Simulation summary

| compound | symmetry | system | theory | valence band maximum below the vacuum level [eV] |
|---|---|---|---|---|
| sodium lithium iodide Na<sub>4</sub>LiI<sub>5</sub> | Immm | (0 0 1) slab, 11.2 Å film | WC | 5.44 |
| lithium thallium chloride Li<sub>2</sub>TlCl<sub>3</sub> | Immm | (0 1 0) slab, 10.2 Å film | mBEEF | 7.22 |
| Ga3BN3P | P3m1 | (11-20) surface, 6.4 Å film | HSE06 hybrid DFT | 5.65 |
| scandium indium telluride ScInTe<sub>3</sub> | Cmc2<sub>1</sub> | 2D slab, 1 layer | DFT-LDA | 5.35 |